First-principles data

Within r2SCAN with HSE06's shift, a-Te0.64S0.22Ge0.14 (remark: a learned potential made the glass; this method failed a lab check: Tauc gap, between like materials) is found to have a calculated Tauc gap of 0.816 eV.

amorphous silicon boron barium oxynitride (B/(Si+B+Ba) = 0.27, Ba/(Si+B+Ba) = 0.07, N/(N+O) = 0.19) was studied in r2SCAN+rVV10 (remark: a learned potential made the glass), where its ρ equals 2.558 g/cm3, its Young modulus equals 69.7 GPa, its ⟨CN_cation⟩ equals 3.96, its average distance between bonded atoms equals 1.762 Å and its formation energy equals -2.48 eV per atom.

a-Se0.42Ge0.31As0.22Sn0.05 was studied in r2SCAN with HSE06's shift (remark: a learned potential made the glass; this method failed a lab check: Tauc gap, between like materials), where its calculated Tauc gap equals 0.826 eV.

Within r2SCAN with HSE06's shift, a-Se0.6Ge0.26Te0.14 (remark: a learned potential made the glass; this method failed a lab check: Tauc gap, between like materials) is found to have a calculated Tauc gap of 1.54 eV.

a-Zn0.45Ge0.26In0.18Ga0.11O1.41 was studied in DFT-r2SCAN (remark: a learned potential made the glass), where its static relative permittivity ε_r equals 12.1.

a-In0.37Hf0.25Ga0.2Zn0.18O1.54 was studied in r2SCAN+rVV10 (remark: a learned potential made the glass), where its ρ equals 7.090 g/cm3, its Young modulus equals 118 GPa, its ⟨CN_cation⟩ equals 5.29, its average distance between bonded atoms equals 2.069 Å and its formation energy equals -2.36 eV per atom.

Within DFT-r2SCAN, amorphous Co0.59Fe0.3Nb0.11 alloy (remark: a learned potential made the glass) is found to have a ρ of 8.528 g/cm3, a mean number of nearest neighbours of 12.6, an average distance between bonded atoms of 2.581 Å and a formation energy of 0.0694 eV per atom.

a-Te-Si (10 at.% Si, balance Te) was studied in r2SCAN+rVV10 (remark: a learned potential made the glass), where its ρ equals 5.342 g/cm3, its Young modulus equals 17.9 GPa, its mean number of nearest neighbours equals 2.36, its average distance between bonded atoms equals 2.731 Å and its formation energy equals 0.0931 eV per atom.

Within r2SCAN+rVV10, a-Ta0.61Al0.33Ti0.06O2.14 (remark: a learned potential made the glass) is found to have a ρ of 6.363 g/cm3, a Young modulus of 100 GPa, a ⟨CN_cation⟩ of 5.21, an average distance between bonded atoms of 1.913 Å and a formation energy of -3.08 eV per atom.

a-Zn0.42Ge0.29Ga0.16Hf0.13O1.5 was studied in DFT-r2SCAN (remark: a learned potential made the glass), where its static relative permittivity ε_r equals 12.9.

Within r2SCAN with HSE06's shift, a-Ti0.49Ta0.23Ge0.2Nb0.08O2.16 (remark: a learned potential made the glass) is found to have a calculated Tauc gap of 4.36 eV and a RI at 633 nm of 2.118.

amorphous zirconium hafnium lanthanum oxynitride (Hf/(Zr+Hf+La) = 0.27, La/(Zr+Hf+La) = 0.15, N/(N+O) = 0.28) was studied in r2SCAN+rVV10 (remark: a learned potential made the glass), where its ρ equals 6.809 g/cm3, its Young modulus equals 135 GPa, its ⟨CN_cation⟩ equals 6.23, its average distance between bonded atoms equals 2.208 Å and its formation energy equals -3.10 eV per atom.

Within DFT-r2SCAN, amorphous Fe0.78B0.12Si0.1 alloy (remark: a learned potential made the glass) is found to have a ρ of 7.117 g/cm3, a mean number of nearest neighbours of 12.2, an average distance between bonded atoms of 2.516 Å and a formation energy of -0.00511 eV per atom.

Within DFT-r2SCAN, amorphous Hf54Zr33Al13 oxide (remark: a learned potential made the glass) is found to have a static relative permittivity ε_r of 19.4.

a-Ti0.76Ge0.15Ta0.09O2.04 was studied in r2SCAN+rVV10 (remark: a learned potential made the glass), where its ρ equals 4.451 g/cm3, its Young modulus equals 113 GPa, its ⟨CN_cation⟩ equals 5.40, its average distance between bonded atoms equals 1.921 Å and its formation energy equals -3.03 eV per atom.

Within r2SCAN with HSE06's shift, amorphous Ge50Sn14Se36 (remark: a learned potential made the glass) is found to have a RI at 1550 nm of 4.387.

Within r2SCAN+rVV10, amorphous 59.1HfO2-13.6Al2O3-27.3ZrO2 (mol%) (remark: a learned potential made the glass) is found to have a ρ of 7.250 g/cm3, a Young modulus of 152 GPa, a ⟨CN_cation⟩ of 6.02, an average distance between bonded atoms of 2.060 Å and a formation energy of -3.58 eV per atom.

a-Se0.5Sb0.35Ge0.15 was studied in r2SCAN+rVV10 (remark: a learned potential made the glass), where its ρ equals 5.188 g/cm3, its Young modulus equals 23.2 GPa, its mean number of nearest neighbours equals 2.75, its average distance between bonded atoms equals 2.612 Å and its formation energy equals -0.125 eV per atom.

Within DFT-r2SCAN, a-Si0.56Al0.23B0.21O1.78 (remark: a learned potential made the glass) is found to have a static relative permittivity ε_r of 4.18.

a-Zn0.46Si0.3Ga0.24O1.42 was studied in r2SCAN with HSE06's shift (remark: a learned potential made the glass), where its RI at 633 nm equals 1.762.

a-Se0.39S0.31Ge0.23As0.07 was studied in DFT-r2SCAN (remark: a learned potential made the glass), where its static relative permittivity ε_r equals 7.25.

Within r2SCAN+rVV10, a-Te0.4Ge0.33Se0.27 (remark: a learned potential made the glass) is found to have a ρ of 4.972 g/cm3, a Young modulus of 19.4 GPa, a mean number of nearest neighbours of 2.69, an average distance between bonded atoms of 2.552 Å and a formation energy of -0.0402 eV per atom.

amorphous Hf54Al32Y14 oxynitride with 22% N was studied in DFT-r2SCAN (remark: a learned potential made the glass), where its static relative permittivity ε_r equals 17.5.

Within r2SCAN+rVV10, amorphous Si92Al8 oxynitride with 77% N (remark: a learned potential made the glass) is found to have a ρ of 2.939 g/cm3, a Young modulus of 219 GPa, a ⟨CN_cation⟩ of 4.02, an average distance between bonded atoms of 1.732 Å and a formation energy of -1.46 eV per atom.